With rev-vdW-DF2, we obtain for the reaction Rh(C2H4)2Cp(g) + 18 H2O(g) → Rh(s) + 9 CO2(g) + 49/2 H2(g) (remark: this method missed its lab check, putting depositions too far uphill) an electronic reaction energy of 7.45 eV, a reaction free energy with each gas at 1 bar (200 °C) of -4.06 eV, a reaction free energy with each gas at 1 bar (300 °C) of -5.58 eV and a reaction free energy with each gas at 1 bar (400 °C) of -7.15 eV.
Calculations on RuCl4 (g) + 4 Al(CH3)3 (g) = Ru (s) + 4 Al(CH3)2Cl (g) + 4 CH3 (g) with rev-vdW-DF2 (remark: this method missed its lab check, putting depositions too far uphill) yield an electronic reaction energy of 0.46 eV, a reaction free energy with each gas at 1 bar (200 °C) of -1.85 eV, a reaction free energy with each gas at 1 bar (300 °C) of -2.26 eV and a reaction free energy with each gas at 1 bar (400 °C) of -2.67 eV.